| Crystal | Space group | Case | Theory | Remark | Result |
|---|---|---|---|---|---|
| Lu3ScNb4Si4 | I4mm | - | HSE | - | density of states within about 0.4 eV of the Fermi level 0.629 states/eV per atom |
| rock salt ScSe | - | - | r²SCAN | - | density of states within about 0.4 eV of the Fermi level 0.599 states/eV per atom |
| Co2PdAu6 | C2/m | - | HSE | - | density of states within about 0.4 eV of the Fermi level 0.260 states/eV per atom; spin polarisation near the Fermi level -7.78 %; largest spin moment on one atom 2.107 μB |
| ScAgZn2 | F-43m | Mg atom occupying an Ag lattice site, sublattice concentration 1/8 | GGA-PBEsol | - | density of states within about 0.4 eV of the Fermi level 0.390 states/eV per atom |
| Sc3Ir2NiSn3 | P31m | neutral Sn vacancy, 27 atoms per supercell | BEEF-vdW | - | density of states within about 0.4 eV of the Fermi level 0.494 states/eV per atom |
| La2Ir4RhGe3 | C222 | Pt atom occupying an Ir lattice site (site 1 of 3), sublattice concentration 1/12 | r²SCAN-L | - | density of states within about 0.4 eV of the Fermi level 0.607 states/eV per atom |
| Fe3Co4 | R-3m | Cu substituting for Co (site 2 of 2), 1 in 16 | r²SCAN+rVV10 | - | density of states within about 0.4 eV of the Fermi level 0.464 states/eV per atom; spin polarisation near the Fermi level -47.69 %; net spin moment of the cell 62.28 μB; largest spin moment on one atom 3.055 μB |
| La2Zn2Al3 | Cmcm | - | HSEsol | - | density of states within about 0.4 eV of the Fermi level 0.425 states/eV per atom; shear modulus (Hill average) 49.73 GPa; Young's modulus (Hill average) 120.5 GPa; Poisson's ratio (Hill average) 0.211 |
| Ca3Cu2O4Br2 | I4/mmm | neutral interstitial Ca, 33 atoms per supercell | rVV10 | - | density of states within about 0.4 eV of the Fermi level 0.131 states/eV per atom |
| CuAuSn | I4/mmm | Li atom occupying a Cu lattice site, sublattice concentration 1/10 | HSE | - | density of states within about 0.4 eV of the Fermi level 0.246 states/eV per atom |
| Nb3Ru | Pm-3n | Ta atom occupying a Nb lattice site, sublattice concentration 1/24 | r²SCAN+SOC | - | density of states within about 0.4 eV of the Fermi level 0.694 states/eV per atom |
| L12 TaCo3 | Pm-3m | Ga substituting for Co, 1 in 24 | GGA-PBEsol | - | density of states within about 0.4 eV of the Fermi level 1.000 states/eV per atom |
| Mg3Zn8Al | Cm | - | LDA | - | density of states within about 0.4 eV of the Fermi level 0.284 states/eV per atom |
| PdAl2 | Fm-3m | Ag atom occupying a Pd lattice site, sublattice concentration 1/8 | AM05 | - | density of states within about 0.4 eV of the Fermi level 0.385 states/eV per atom |
| Ti6Ge2Si | P31m | - | HSE | - | density of states within about 0.4 eV of the Fermi level 0.433 states/eV per atom |
| B19 TiPd | - | - | mBEEF | - | density of states within about 0.4 eV of the Fermi level 1.039 states/eV per atom |
| HfCu2Al | P63/mmc | neutral Cu vacancy, 32 atoms per supercell | r²SCAN | - | density of states within about 0.4 eV of the Fermi level 0.375 states/eV per atom |
| Ti2NiAl | P4/mmm | - | BLYP | - | density of states within about 0.4 eV of the Fermi level 1.094 states/eV per atom |
| D024 TiPd3 | - | Au atom occupying a Pd lattice site (site 1 of 2), sublattice concentration 1/36 | r²SCAN+SOC | - | density of states within about 0.4 eV of the Fermi level 0.508 states/eV per atom |
| Au2CuSn4 | C2/m | - | r²SCAN | - | density of states within about 0.4 eV of the Fermi level 0.366 states/eV per atom |
| Ni2PbPtO6 | R3 | Nb atom occupying a Pb lattice site, sublattice concentration 1/4 | GGA-PBEsol | - | density of states within about 0.4 eV of the Fermi level 0.314 states/eV per atom; spin polarisation near the Fermi level 17.03 %; largest spin moment on one atom 1.329 μB |
| LaSc2Rh9 | C2/m | Ni substituting for Rh (12-fold site), 1 in 27 | r²SCAN | - | density of states within about 0.4 eV of the Fermi level 0.924 states/eV per atom |
| Nb2CN | Cmc21 | As atom occupying a N lattice site, sublattice concentration 1/8 | r²SCAN+SOC | - | density of states within about 0.4 eV of the Fermi level 0.518 states/eV per atom |
| TiMoAlN | P63mc | W atom occupying a Mo lattice site, sublattice concentration 1/8 | optB88-vdW | - | density of states within about 0.4 eV of the Fermi level 0.596 states/eV per atom |
| CaRuIrSi2 | I-4m2 | - | GGA-PBEsol | - | density of states within about 0.4 eV of the Fermi level 0.426 states/eV per atom |
| In3GaPSb3 | R3m | - | r²SCAN+SOC | - | density of states within about 0.4 eV of the Fermi level 0.039 states/eV per atom |
| Sr5Ge2Sb | Fmmm | neutral Sr vacancy (9-fold site), 32 atoms per supercell | HSEsol | - | density of states within about 0.4 eV of the Fermi level 0.229 states/eV per atom |
| ErCoGa5 | P4/mmm | neutral Co vacancy, 28 atoms per supercell | GGA-PBEsol | doubtful | density of states within about 0.4 eV of the Fermi level 1.063 states/eV per atom |
| La6Pd13Zn4 | Im-3m | Co substituting for Pd (6-fold site), 1 in 26 | GGA-PBEsol | - | density of states within about 0.4 eV of the Fermi level 0.384 states/eV per atom |
| CoPt6Ni5 | P4/mmm | neutral Co vacancy, 48 atoms per supercell | SOGGA | - | density of states within about 0.4 eV of the Fermi level 1.423 states/eV per atom; spin polarisation near the Fermi level -37.97 %; largest spin moment on one atom 1.998 μB |
| SrTiPt2Al | I-4m2 | Ge substituting for Al, 1 in 5 | r²SCAN | - | density of states within about 0.4 eV of the Fermi level 0.816 states/eV per atom |
| Zr5Pb3P | P63/mcm | Se substituting for P, 1 in 4 | r²SCAN | - | density of states within about 0.4 eV of the Fermi level 0.498 states/eV per atom |